Simulation summary

## Pb8Bi9Te9 in C2/m
r2SCAN+rVV10 results
surface energy of the most stable facet and termination: 0.21 J/m^2
work function of the most stable termination of the lowest-energy surface: 4.06 eV